Simulation summary

## amorphous SiO2 with 4.1 OH per nm², H2 adsorbed on a full inhibitor layer of butyl(dimethylamino)dimethylsilane (bound by SiMe2(nBu)(NMe2) + H* → SiC6H15* + C2H7N; 2.1 per nm²), 1.45 nm² cell, gas at 10 Pa
transition-state theory on ωB97M-V//r²SCAN+rVV10 results
remark: r2SCAN+rVV10 missed its lab check on layers' densities and losses; one patch of a glass that a learned potential made; the slab has a lower form
log10 of the equilibrium fractional coverage by the intact molecule, ignoring reactions (250 °C): -9.2

## bare TiN(100) surface, reaction Ru(tmm)(CO)3 → Ru(tmm)(CO)2* + CO* (Ru(tmm)(CO)3 = tricarbonyl(trimethylenemethane)ruthenium) at a full inhibitor layer of butylsilane (bound by SiH3(nBu) → SiC4H11* + ½ H2; 5.6 per nm²), 1.78 nm² cell
r²SCAN+rVV10 results
remark: not checked against measurements; from a constrained structure, not a true saddle; its electronic state is in doubt
activation barrier (from the adsorbed state): 5.54 eV

## 4H-SiC(0001), with one H on each top Si atom, reaction Si-H* + RuO4 → Si-(RuO4·H)*, 0.98 nm² cell, gas at 10 Pa
transition-state theory on r²SCAN+rVV10 results
remark: this method missed its lab check on sticking probabilities; on the hexagonally stacked one of this polytype's two terraces; with estimated vibrations
log10 of the net rate per site in s⁻¹, ignoring competing reactions (150 °C): -1.7
log10 of the net rate per site in s⁻¹, ignoring competing reactions (250 °C): -1.1
log10 of the net rate per site in s⁻¹, ignoring competing reactions (350 °C): -0.7
log10 of the net rate per site in s⁻¹, ignoring competing reactions (450 °C): -0.4

## bare cubic TaN(100), distorted, bis(dimethylamino)dimethylsilane adsorbed, 1.54 nm² cell
optB88-vdW//r²SCAN+rVV10 results
remark: not checked against measurements; a structure isn't fully relaxed; its electronic state is in doubt; the ideal slab's distortion is peculiar to this cell
molecular adsorption energy (negative if bound): -2.23 eV

## amorphous Al₂O₃ surface bearing 7.2 OH groups per nm², reaction O-[C3H9Si]* + InMe3 → O-InMe2* + [C3H9Si]Me (InMe3 = trimethylindium) at a full inhibitor layer of (dimethylamino)trimethylsilane (bound by SiMe3(NMe2) + H* → SiC3H9* + C2H7N; 2.7 per nm²), 1.11 nm² cell, gas at 10 Pa
transition-state theory on optB88-vdW//r²SCAN+rVV10 results
remark: not checked against measurements; one patch of a glass that a learned potential made; the slab has a lower form; with estimated vibrations
log10 of the net rate per site in s⁻¹, ignoring competing reactions (150 °C): -15.1
log10 of the net rate per site in s⁻¹, ignoring competing reactions (250 °C): -12.4
log10 of the net rate per site in s⁻¹, ignoring competing reactions (350 °C): -10.5

## pristine W(110), reaction HfCp(NMe2)3 → C11H22HfN3* + H* (by C-H scission; HfCp(NMe2)3 = (cyclopentadienyl)tris(dimethylamido)hafnium) at a full inhibitor layer of aniline (bound by aniline → C6H6N* + ½ H2; 2.7 per nm²), less one molecule per cell,, 1.48 nm² cell, gas at 10 Pa
transition-state theory on rev-vdW-DF2//r²SCAN+rVV10 results
remark: not checked against measurements; an unconfirmed saddle; its electronic state is in doubt; with estimated vibrations
Arrhenius activation energy of the reaction from the adsorbed state (250 °C): 0.10 eV
log10 of the rate constant of the reaction from the adsorbed state in s⁻¹ (250 °C): 7.2

## pristine Ru(0001), reaction Ru(tmm)(CO)3 → C7H5O3Ru* + H* (by C-H scission; Ru(tmm)(CO)3 = tricarbonyl(trimethylenemethane)ruthenium) at a full inhibitor layer of imidazole (bound by imidazole → C3H3N2* + ½ H2; 4.4 per nm²), 1.57 nm² cell
rev-vdW-DF2//r²SCAN+rVV10 results
remark: not checked against measurements; the inhibitors move aside, over an unknown barrier; the top may be a constrained point on the way into the layer
transition-state energy (relative to the separated reactants): 0.67 eV
shift of the transition-state energy by the inhibitor (inhibited less uninhibited surface, each at its best site): 3.71 eV

## non-crystalline RuO₂ skin on Ru(0001) carrying 3.8 OH groups per nm² (native oxide of ruthenium, modelled), reaction O-H* + MoO2Br2 → O-MoOBr2(OH)*, 1.57 nm² cell
r²SCAN+rVV10 results
remark: not checked against measurements; one patch of a glass that a learned potential made; other bonds change too
reaction energy (from the separated reactants to the adsorbed products): -1.14 eV

## amorphous Si₃N₄ film surface with NH₂ and NH site densities of 4.3 and 4.3 nm⁻², respectively, reaction [C2H5S2]* + Ru(tmm)(CO)3 → [C2H5S2]Ru(tmm)(CO)2* + CO (Ru(tmm)(CO)3 = tricarbonyl(trimethylenemethane)ruthenium) at a full inhibitor layer of 1,2-ethanedithiol (bound by ethanedithiol + NH2* → C2H5S2* + NH3; 3.4 per nm²), less one molecule per cell,, 1.16 nm² cell
optB88-vdW//r²SCAN+rVV10 results
remark: not checked against measurements; its edge-sharing tetrahedra may be unusually reactive; one patch of a glass that a learned potential made; the reference layer relaxed to a lower form; the slab has a lower form
reaction energy (from the separated reactants to the adsorbed products): 0.16 eV
reaction energy (from the separated reactants to the separated products): 0.34 eV

## amorphous HfO2 with 6.7 OH per nm², reaction O-H* + Si2H6 → O-SiH3* + SiH4, 1.19 nm² cell
optB88-vdW//r²SCAN+rVV10 results
remark: not checked against measurements; one patch of a glass that a learned potential made
reaction energy (from the separated reactants to the adsorbed products): -1.56 eV
reaction energy (from the separated reactants to the separated products): -1.08 eV
desorption energy of the gaseous product: 0.48 eV

## wurtzite CoO(0001) with 5.7 bridging OH per nm² (a model of cobalt's native oxide), reaction O-[C3H9Si]* + Ru(EtCp)2 → O-Ru(EtCp)* + [C3H9Si]EtCp (Ru(EtCp)2 = bis(ethylcyclopentadienyl)ruthenium) at a full inhibitor layer of (dimethylamino)trimethylsilane (bound by SiMe3(NMe2) + H* → SiC3H9* + C2H7N; 2.8 per nm²), less one molecule per cell,, 1.40 nm² cell, gas at 10 Pa
transition-state theory on HSE06-D3(BJ)//r²SCAN+rVV10 results
remark: not checked against measurements; a higher saddle may lie on the way; from a constrained structure, not a true saddle; with estimated vibrations
log10 of the rate constant of the reaction from the adsorbed state in s⁻¹ (250 °C): -30.8

## pristine Cu(100), reaction HfCp(NMe2)3 → C11H22HfN3* + H* (by C-H scission; HfCp(NMe2)3 = (cyclopentadienyl)tris(dimethylamido)hafnium), 1.01 nm² cell
r²SCAN+rVV10 results
remark: crowded by its periodic images
Bader charge of the reacting Cu atom at the transition state: 0.17 e
Bader charge of the reacting C atom at the transition state: 0.23 e
Bader charge of the reacting H atom at the transition state: -0.13 e

## Si-OH/Ge-H-terminated Si₀.₅Ge₀.₅(100), every dimer having OH on its Si and H on its Ge, on alternate sides of the row, reaction O-H* + Ru(EtCp)2 → O-Ru(EtCp)* + EtCpH (Ru(EtCp)2 = bis(ethylcyclopentadienyl)ruthenium), 1.22 nm² cell
rev-vdW-DF2//r²SCAN+rVV10 results
remark: not checked against measurements; one random arrangement of the alloy
reaction energy (from the separated reactants to the adsorbed products): 0.33 eV
reaction energy (from the separated reactants to the separated products): 1.96 eV
reaction energy (from the separated reactants to the separated products, with the surface annealed): 1.35 eV
desorption energy of the gaseous product: 1.63 eV

## amorphous TiO₂ (4.1 OH per nm²) after chemisorption of MoO₂(acac)2 as O-MoO₂(acac)* at O-H* sites with release of acetylacetone (Hacac), reaction MoO2(acac)* + H2 → MoHO2* + Hacac, 1.46 nm² cell
rev-vdW-DF2//r²SCAN+rVV10 results
remark: not checked against measurements; a higher saddle may lie on the way; one patch of a glass that a learned potential made; the precursor's own reaction is doubtful
activation barrier (from the adsorbed state): 1.53 eV
transition-state energy (relative to the separated reactants): 1.43 eV

## pristine Mo(110), reaction AlCl3 → AlCl* + Cl* + Cl* (in which further bonds part too), 1.12 nm² cell
RPBE//r²SCAN+rVV10 results
remark: r2SCAN+rVV10 missed its lab check on barriers; the saddle may be that of another motion
activation barrier (from the adsorbed state): 0.17 eV
transition-state energy (relative to the separated reactants): -1.33 eV

## Mo native oxide, modeled as a-MoO₃ with 4.1 OH/nm², reaction [C5H4N]H* + HfCl4 → [C5H4N]HfCl3* + HCl at a full inhibitor layer of pyridine (bound by pyridine → C5H4N* + H*; 2.0 per nm²), 1.46 nm² cell, gas at 10 Pa
transition-state theory on HSE06-D3(BJ)//r²SCAN+rVV10 results
remark: not checked against measurements; a structure isn't fully relaxed; from a constrained structure, not a true saddle; its electronic state is in doubt; one patch of a glass that a learned potential made; with estimated vibrations
log10 of the net rate per site in s⁻¹, ignoring competing reactions (150 °C): -21.2
log10 of the net rate per site in s⁻¹, ignoring competing reactions (250 °C): -14.6
log10 of the net rate per site in s⁻¹, ignoring competing reactions (350 °C): -10.1

## hydroxylated hexagonal La2O3(0001), with 10.0 OH per nm², reaction O-H* + HfCl4 → O-HfCl3* + HCl at a full inhibitor layer of aniline (bound by aniline + OH* → C6H6N* + H2O; 3.3 per nm²), 1.20 nm² cell, gas at 10 Pa
transition-state theory on r²SCAN+rVV10 results
remark: not checked against measurements; from a constrained structure, not a true saddle; the slab has a lower form; the surface has many forms, and lower ones may exist; with estimated vibrations
log10 of the prefactor of the reaction from the adsorbed state in s⁻¹ (250 °C): 15.0
log10 of the rate constant of the reaction from the adsorbed state in s⁻¹ (250 °C): 2.2

## bare NiSi(010), in the setting Pnma, whose b is the shortest axis, MoCl5 adsorbed on a full inhibitor layer of butanethiol (bound by BuSH → C4H9S* + H*; 4.4 per nm²), less one molecule per cell,, 1.13 nm² cell
r²SCAN+rVV10 results
remark: not checked against measurements; includes a rearrangement of the surface; the reference layer relaxed to a lower form; the slab has a lower form
molecular adsorption energy (negative if bound): -2.11 eV